PBEsol run on B5AsSb4 (space group R3m) finished: directionally averaged hole effective mass (harmonic mean) = 0.214 m_e
PBEsol run on LaB2O4Cl (space group P-1), at 8 GPa (remark: doubtful) finished: directionally averaged hole effective mass (harmonic mean) = 1.943 m_e
PBE run on Sr2HfTiO6 (space group Amm2), -1.6% biaxial strain in the (010) plane finished: directionally averaged hole effective mass (harmonic mean) = 1.227 m_e
PBEsol run on Na3AsSe4 (space group P-42_1c) finished: directionally averaged hole effective mass (harmonic mean) = 0.787 m_e
PBEsol run on SnSiO4 (space group C222_1) (remark: doubtful) finished: directionally averaged hole effective mass (harmonic mean) = 3.805 m_e
LDA run on InAlN2 (space group Cm) finished: directionally averaged hole effective mass (harmonic mean) = 0.422 m_e
optB88-vdW run on AlGa3B4N4P4 (space group P-6m2) (remark: doubtful: the gap is so narrow that the bands may be inverted) finished: directionally averaged hole effective mass (harmonic mean) = 0.241 m_e
PBE run on Cu2Se (space group Pn-3m) (remark: doubtful) finished: directionally averaged hole effective mass (harmonic mean) = 0.704 m_e [experiment: Cu2Se (phase not stated): hole mass 0.5 m_e (300 K)]
PBEsol run on SrPbHf2O6 (space group P4/nbm) finished: directionally averaged hole effective mass (harmonic mean) = 1.351 m_e, total energy with respect to the I-42m-ordered phase = 0.477 meV atom⁻¹
PBEsol run on GaAlAs2 (space group Cm), +0.8% uniaxial strain along [100] finished: directionally averaged hole effective mass (harmonic mean) = 0.152 m_e, ΔE vs. the undeformed cell = 0.533 meV atom⁻¹, uniaxial stress (tension positive) = 0.962 GPa
rev-vdW-DF2 run on MgZnSSe (space group P3m1), at 1.5 GPa finished: directionally averaged hole effective mass (harmonic mean) = 0.391 m_e
PBE run on Pb2YNbO6 (space group Fm-3m) (remark: doubtful) finished: directionally averaged hole effective mass (harmonic mean) = 1.813 m_e
LDA run on CdBe5Se6 (space group P3m1) finished: directionally averaged hole effective mass (harmonic mean) = 0.508 m_e
PBE run on Ba2SrSn3O9 (space group P-3m1) (remark: doubtful) finished: directionally averaged hole effective mass (harmonic mean) = 0.996 m_e
PBEsol run on alpha-CsSO2F, -1% biaxial strain in the (001) plane finished: directionally averaged hole effective mass (harmonic mean) = 9.282 m_e, ΔE vs. the undeformed cell = 0.441 meV atom⁻¹, average in-plane stress (tensile positive) = -0.240 GPa
PBEsol run on Cs2Cd2Cl3I3 (space group P-4m2) (remark: doubtful: the gap is so narrow that the bands may be inverted) finished: directionally averaged hole effective mass (harmonic mean) = 0.615 m_e